{"formula": "N2(ads) → 2 N(ads) on Rh(111)", "xc": "harmonic transition-state theory on r2SCAN+rVV10//rev-vdW-DF2", "remark": "the same calculation in rev-vdW-DF2 missed its lab check on barriers; the slab's lower magnetic state isn't used", "log10(k_1/s⁻¹), forward step, T = 200 °C": -10.7, "log10(k_1/s⁻¹), forward step, T = 300 °C": -6.7, "log10(k_1/s⁻¹), forward step, T = 400 °C": -4.0, "common logarithm of the rate constant of the back reaction in s⁻¹ per site, at 300 °C and unit coverages": -10.2, "base-10 logarithm of the reactive sticking coefficient at 300 °C": -15.8}
{"formula": "reaction CH2CCH2* + O* → CH2CCH* + OH* on the Ir(211) surface", "xc": "harmonic transition-state theory on RPBE//rev-vdW-DF2", "log10 of the forward rate coefficient in s⁻¹ per surface site at 200 °C, for unit coverages of the reactants": -2.6, "log10 of the forward rate coefficient in s⁻¹ per surface site at 300 °C, for unit coverages of the reactants": 0.3, "log10 of the forward rate coefficient in s⁻¹ per surface site at 400 °C, for unit coverages of the reactants": 2.3, "common logarithm of the rate constant of the back reaction in s⁻¹ per site, at 300 °C and unit coverages": 1.0}
{"formula": "AlH2(acac)* → AlH2* + acac* on Ru(0001)", "case": "acac: acetylacetonate", "xc": "harmonic transition-state theory on optB88-vdW//rev-vdW-DF2", "remark": "the same calculation in rev-vdW-DF2 missed its lab check on barriers", "log10(k_1/s⁻¹), forward step, T = 200 °C": -6.7, "log10(k_1/s⁻¹), forward step, T = 300 °C": -3.4, "log10(k_1/s⁻¹), forward step, T = 400 °C": -1.1, "common logarithm of the rate constant of the back reaction in s⁻¹ per site, at 300 °C and unit coverages": 7.5, "base-10 logarithm of the reactive sticking coefficient at 300 °C": 0.0}
{"formula": "the reaction H2* → 2 H* on Mo(110) precovered with 8.9 Cl per nm²", "case": "1.12 nm² cell", "xc": "harmonic transition-state theory on optB88-vdW//rev-vdW-DF2", "remark": "the same calculation in rev-vdW-DF2 missed its lab check on clean surfaces' barriers", "log10(k_1/s⁻¹), forward step, T = 200 °C": 2.3, "log10(k_1/s⁻¹), forward step, T = 300 °C": 3.5, "log10(k_1/s⁻¹), forward step, T = 400 °C": 4.3, "log10 of the reactive sticking coefficient at 300 °C, neglecting site blocking by the layer": -7.6}
{"formula": "reaction WF6* + SiI3* → WF5* + SiFI3* on the Si-terminated tetragonal WSi2(112) surface", "xc": "harmonic transition-state theory on RPBE//rev-vdW-DF2", "remark": "DFT didn't follow the whole path; further bonds break past the saddle", "log10 of the forward rate coefficient in s⁻¹ per surface site at 200 °C, for unit coverages of the reactants": -0.1, "log10 of the forward rate coefficient in s⁻¹ per surface site at 300 °C, for unit coverages of the reactants": 2.0, "log10 of the forward rate coefficient in s⁻¹ per surface site at 400 °C, for unit coverages of the reactants": 3.6, "common logarithm of the rate constant of the back reaction in s⁻¹ per site, at 300 °C and unit coverages": 6.7}
{"formula": "reaction Al(EtCp)(CH3)* → Al(CH3)* + (EtCp)* on Al-terminated RuAl(100)", "xc": "harmonic transition-state theory on rev-vdW-DF2", "remark": "this method missed its lab check on barriers; only an estimate, as no saddle converged", "log10(k_1/s⁻¹), forward step, T = 200 °C": 4.1, "log10(k_1/s⁻¹), forward step, T = 300 °C": 5.7, "log10(k_1/s⁻¹), forward step, T = 400 °C": 6.8, "common logarithm of the rate constant of the back reaction in s⁻¹ per site, at 300 °C and unit coverages": 7.6}
{"formula": "step with initial state cyclo[CCCH2CH2CH(O)CH]* and final state CCH2CH2CH(O)CHC* on W (110)", "xc": "harmonic transition-state theory on r2SCAN+rVV10//rev-vdW-DF2", "remark": "the same calculation in rev-vdW-DF2 missed its lab check on barriers", "log10(k_1/s⁻¹), forward step, T = 200 °C": 5.5, "log10(k_1/s⁻¹), forward step, T = 300 °C": 6.8, "log10(k_1/s⁻¹), forward step, T = 400 °C": 7.8, "log10 k_b(300 °C) in s⁻¹, backward reaction": 2.1}
{"formula": "bond cleavage in CH3C(C)CH2* yielding CH2C(C)CH2* and H* on the Mo/N-terminated (001) facet of β-phase Mo2N", "xc": "harmonic transition-state theory on RPBE//rev-vdW-DF2", "log10(k_1/s⁻¹), forward step, T = 200 °C": 8.9, "log10(k_1/s⁻¹), forward step, T = 300 °C": 9.5, "log10(k_1/s⁻¹), forward step, T = 400 °C": 10.0, "common logarithm of the rate constant of the back reaction in s⁻¹ per site, at 300 °C and unit coverages": 5.4}